DFT results

| Formula | Space group | Method | Remark | Result |
|---|---|---|---|---|
| Cu<sub>2</sub>RhSc | P4/mmm | GGA-PBEsol | - | lowest zone-center optical phonon frequency (negative if imaginary) 159.3 1/cm; 300 K lattice-scattering resistivity in the basal plane 9.781 μΩ-cm; phonon resistivity ρ<sub>ph</sub> parallel to c at T = 300 K 13.02 μΩ-cm; electronic mean free path at T = 300 K 30.22 nm |
| CdHgZnTe3 | Cm | GGA-PBEsol | - | compression modulus 44 GPa |
| Al<sub>3</sub>CuPdNiZr<sub>3</sub> | P-6 | GGA-PBEsol | without LO-TO splitting | ω<sub>max</sub>(Γ) 343 1/cm |
| CuSnGe | F-43m | MS0 | - | formation enthalpy 0.0 eV per atom |